Computed values

r2SCAN gives titanium nickelide (TiNi) [Immm, orthorhombic] a density of states within about 0.4 eV of the Fermi level of 0.955 states/eV per atom.
r2SCAN predicts that Zr2NiSi2 [C2/m, monoclinic] has a lattice constant a of 9.822 Å, a lattice constant b of 3.884 Å and a lattice constant c of 9.499 Å.
PBEsol+DMFT predicts that Mn3PtNi4 [C2/m, monoclinic] has a largest lasting moment of a d shell in the paramagnet of 3.511 μB and a largest instantaneous moment of a d shell of 3.675 μB.
PBEsol predicts that Sn2AsTe [R3m, rhombohedral] has a density of states within about 0.4 eV of the Fermi level of 0.402 states/eV per atom.
SevenNet-l3i5+D3(BJ) (machine-learned potential) predicts that MgAl2SnAs4 [I-42m, tetragonal] has a bulk modulus of 62 GPa.
PBEsol predicts that a tantalum atom occupying an indium lattice site (TaIn) in rocksalt indium(II) telluride (sublattice concentration 1/16) has a substitution energy of 0.94 eV.
HSE06 predicts that a neutral carbon vacancy (VC) (4-fold site) in GeSi4C4Sn [Cm, monoclinic] (30-atom supercell, elemental reference states) (remark: doubtful: it includes the strain energy of another functional's geometry) has a formation energy of 3.75 eV.
r2SCAN+D3(BJ) predicts that a germanium atom occupying a phosphorus lattice site (GeP) in CsNaPH [P3m1, trigonal] (Ge doping level: 25%) has a net spin moment of the cell of 1 μB and a largest spin moment on one atom of 0.154 μB.
r2SCAN predicts that an aluminum atom occupying an indium lattice site (Al_In) in indium orthovanadate-V (sublattice concentration 1/4) has a lattice constant a of 4.620 Å, a lattice constant b of 5.584 Å, a lattice constant c of 4.892 Å, a mean distance from the doped site to its 6 nearest neighbours of 1.982 Å and a change in volume per atom of -4.251 %.
PBEsol gives the (001) facet of europium dihydride (EuH2) [Pnma, orthorhombic] (13.8 Å thick) a magnetic moment of 2.33 μB/atom.
LDA predicts that the (100) facet of Zr6MoAg [C2/m, monoclinic] (4.7 Å thick) has a work function of 4.20 eV.
HSE03 gives the (100) facet of TiV3 [P4/nmm, tetragonal] (8.9 Å thick) a work function of 3.52 eV.